First-principles data

Ba4Fe3ZrO12 [P4/mmm] by r²SCAN -> max. atomic moment 3.33 Bohr magnetons, J$_{s}$ 0.54 T, abs((N_↑ − N_↓)/(N_↑ + N_↓)) at E$_{F}$ 99 %, E(lowest non-FM order) − E(FM) 20 meV per magnetic atom